{"compound": "cubic boron arsenide", "system": "Cu substitutional on B", "method": "DD-RSH-CAM", "distance from the Cu atom to its nearest neighbour, As (charge +1) [Å]": 2.23, "displacement of the Cu atom from the lattice site (charge +1) [Å]": 0.06, "distance from the Cu atom to its nearest neighbour, As (charge 0) [Å]": 2.22, "displacement of the Cu atom from the lattice site (charge 0) [Å]": 0.04, "distance from the Cu atom to its nearest neighbour, As (charge -1) [Å]": 2.21, "displacement of the Cu atom from the lattice site (charge -1) [Å]": 0.04}